Simulation summary

According to r²SCAN+rVV10, Ag₂BiCl₆Na (R3̄) has a DOS effective mass of electrons m_de of 1.80 m0, a smallest principal value of the conduction-band effective mass tensor of 0.86 m0, an electron effective mass in the heaviest direction of 3.65 m0, a CB to CB+1 separation ΔE at the CBM k-point of 0.63 eV, a density of states effective mass of holes m_dh of 11.55 m0 and a hole effective mass in the lightest direction of 4.70 m0.
At the r²SCAN+rVV10 level, Cd₂F₆Pb (P3̄1m) shows a DOS effective mass of electrons m_de of 0.68 m0, a smallest principal value of the conduction-band effective mass tensor of 0.64 m0, an electron effective mass in the heaviest direction of 0.82 m0, a CB to CB+1 separation ΔE at the CBM k-point of 3.32 eV, a density of states effective mass of holes m_dh of 2.08 m0 and a hole effective mass in the lightest direction of 1.31 m0.
At the r²SCAN+D4 level, BiCl₂O₂Y (P4/nmm) shows a DOS effective mass of electrons m_de of 0.53 m0, a minimum energy separation to the next conduction band for states near the CBM of 0.02 eV, a smallest principal value of the conduction-band effective mass tensor of 0.34 m0, an electron effective mass in the heaviest direction of 1.56 m0, a CB to CB+1 separation ΔE at the CBM k-point of 0.14 eV and a density of states effective mass of holes m_dh of 4.27 m0.
According to r2SCAN, lead-zinc melilite (O₇Pb₂Si₂Zn) has a DOS effective mass of electrons m_de of 0.39 m0, a smallest principal value of the conduction-band effective mass tensor of 0.37 m0, an electron effective mass in the heaviest direction of 0.41 m0, a CB to CB+1 separation ΔE at the CBM k-point of 1.53 eV, a density of states effective mass of holes m_dh of 5.24 m0 and a hole effective mass in the lightest direction of 2.85 m0.
According to r²SCAN+rVV10, Li2SnF6 (P-31m) has a DOS effective mass of electrons m_de of 0.80 m0, a smallest principal value of the conduction-band effective mass tensor of 0.81 m0, an electron effective mass in the heaviest direction of 0.81 m0, a density of states effective mass of holes m_dh of 23.65 m0, a hole effective mass in the lightest direction of 6.52 m0 and a hole effective mass in the heaviest direction of 16.98 m0.
According to r²SCAN+rVV10, F₆InSc (P312) has a DOS effective mass of electrons m_de of 0.79 m0, a smallest principal value of the conduction-band effective mass tensor of 0.74 m0, an electron effective mass in the heaviest direction of 0.96 m0, a CB to CB+1 separation ΔE at the CBM k-point of 1.43 eV, a density of states effective mass of holes m_dh of 22.96 m0 and a hole effective mass in the lightest direction of 8.95 m0.
According to r2SCAN, F₆InTl (R3̄) has a DOS effective mass of electrons m_de of 0.54 m0, a smallest principal value of the conduction-band effective mass tensor of 0.51 m0, an electron effective mass in the heaviest direction of 0.57 m0, a CB to CB+1 separation ΔE at the CBM k-point of 5.00 eV, a density of states effective mass of holes m_dh of 14.67 m0 and a hole effective mass in the lightest direction of 4.18 m0.
At the r²SCAN+rVV10 level, ClF₃Ge (R3m) shows a DOS effective mass of electrons m_de of 0.81 m0, a smallest principal value of the conduction-band effective mass tensor of 0.58 m0, an electron effective mass in the heaviest direction of 0.99 m0, a CB to CB+1 separation ΔE at the CBM k-point of 4.80 eV, a density of states effective mass of holes m_dh of 33.53 m0 and a hole effective mass in the lightest direction of 9.06 m0.
According to r²SCAN+rVV10, gallium oxide chloride (GaOCl) (Pmmn) has a DOS effective mass of electrons m_de of 0.37 m0, a smallest principal value of the conduction-band effective mass tensor of 0.32 m0, an electron effective mass in the heaviest direction of 0.44 m0, a CB to CB+1 separation ΔE at the CBM k-point of 1.52 eV, a density of states effective mass of holes m_dh of 9.57 m0 and a hole effective mass in the lightest direction of 1.25 m0.
At the r²SCAN+rVV10 level, sodium hexafluoroplumbate(IV) (Na₂PbF₆) (Immm) shows a DOS effective mass of electrons m_de of 0.79 m0, a smallest principal value of the conduction-band effective mass tensor of 0.75 m0, an electron effective mass in the heaviest direction of 0.88 m0, a CB to CB+1 separation ΔE at the CBM k-point of 5.00 eV, a density of states effective mass of holes m_dh of 7.23 m0 and a hole effective mass in the lightest direction of 2.37 m0.
According to r2SCAN, Cl₂F₂HgK₂ (I4/mmm) has a DOS effective mass of electrons m_de of 0.61 m0, a smallest principal value of the conduction-band effective mass tensor of 0.53 m0, an electron effective mass in the heaviest direction of 0.67 m0, a CB to CB+1 separation ΔE at the CBM k-point of 3.98 eV, a density of states effective mass of holes m_dh of 10.40 m0 and a hole effective mass in the lightest direction of 1.78 m0.
According to r²SCAN+rVV10, cubic PbZrO3 (Pm-3m) has a DOS effective mass of electrons m_de of 0.63 m0, a smallest principal value of the conduction-band effective mass tensor of 0.30 m0, an electron effective mass in the heaviest direction of 0.30 m0, a CB to CB+1 separation ΔE at the CBM k-point of 1.47 eV, a density of states effective mass of holes m_dh of 8.30 m0 and a hole effective mass in the lightest direction of 1.61 m0.
At the r²SCAN+rVV10 level, vacancy-ordered double perovskite potassium hexachlorotitanate(IV) shows a DOS effective mass of electrons m_de of 10.19 m0, a smallest principal value of the conduction-band effective mass tensor of 3.02 m0, an electron effective mass in the heaviest direction of 3.02 m0, a CB to CB+1 separation ΔE at the CBM k-point of 0.40 eV, a density of states effective mass of holes m_dh of 7.04 m0 and a hole effective mass in the lightest direction of 1.76 m0.
At the r2SCAN level, indium oxide bromide (InOBr) (Pmmn) shows a DOS effective mass of electrons m_de of 0.29 m0, a smallest principal value of the conduction-band effective mass tensor of 0.26 m0, an electron effective mass in the heaviest direction of 0.33 m0, a CB to CB+1 separation ΔE at the CBM k-point of 2.59 eV, a density of states effective mass of holes m_dh of 4.98 m0 and a hole effective mass in the lightest direction of 0.50 m0.
At the r2SCAN level, InSnF3 (R-3) shows a DOS effective mass of electrons m_de of 2.05 m0, a smallest principal value of the conduction-band effective mass tensor of 0.93 m0, an electron effective mass in the heaviest direction of 0.96 m0, a CB to CB+1 separation ΔE at the CBM k-point of 0.81 eV, a density of states effective mass of holes m_dh of 4.91 m0 and a hole effective mass in the lightest direction of 2.44 m0.
At the r²SCAN+rVV10 level, calcite-type gallium orthoborate shows a DOS effective mass of electrons m_de of 0.67 m0, a smallest principal value of the conduction-band effective mass tensor of 0.45 m0, an electron effective mass in the heaviest direction of 1.60 m0, a CB to CB+1 separation ΔE at the CBM k-point of 2.14 eV, a density of states effective mass of holes m_dh of 9.46 m0 and a hole effective mass in the lightest direction of 2.12 m0.